Computed values

Compound	Space group	Theory	Compression modulus [GPa]
rhombohedral AsI3	R-3	r2SCAN+D3(BJ)	7